{"compound": "C4 N4 Ta3 V1 Zr4", "space_group": "#156", "system": "Bi-on-Ta substitution, sublattice concentration 1/6", "method": "DFT-PBEsol", "unit-cell edge length a [Å]": 6.155, "cell length c [Å]": 5.747, "average of the 6 shortest interatomic distances from the doping site [Å]": 2.462, "relative variation of the volume per atom [%]": 2.846}
{"compound": "C2 Co1 Ni1 O6", "space_group": "#148", "system": "Al-on-Ni substitution, sublattice concentration 1/4", "method": "DFT-PBE", "unit-cell edge length a [Å]": 4.649, "cell length c [Å]": 14.95, "average of the 6 shortest interatomic distances from the doping site [Å]": 1.945, "relative variation of the volume per atom [%]": -0.561}
{"compound": "Si2GeO6", "space_group": "C2", "system": "Al substituting for Ge, 1 in 4", "method": "DFT-PBE", "unit-cell edge length a [Å]": 8.942, "length of lattice vector b [Å]": 5.016, "cell length c [Å]": 5.599, "average of the 4 shortest interatomic distances from the doping site [Å]": 1.749, "relative variation of the volume per atom [%]": 2.203}
{"compound": "C1 Cr1 N2 Ti2", "space_group": "#164", "system": "S-on-C substitution, sublattice concentration 1/4", "method": "DFT-PBEsol", "unit-cell edge length a [Å]": 3.034, "cell length c [Å]": 7.175, "average of the 6 shortest interatomic distances from the doping site [Å]": 2.309, "relative variation of the volume per atom [%]": 3.609}